First-principles data

crystal  space group  case  method  result
Mg2SSe  P-4m2, tetragonal  -1% uniaxial strain along [110]  WC  strain energy per atom 0.211 meV per atom; uniaxial tensile stress (negative in compression) -0.241 GPa
PtCo10Fe3  P3m1, trigonal  -2% biaxial strain in the (0001) plane  EAM (force field)  strain energy per atom 9.607 meV per atom; mean in-plane stress (negative in compression) -7.110 GPa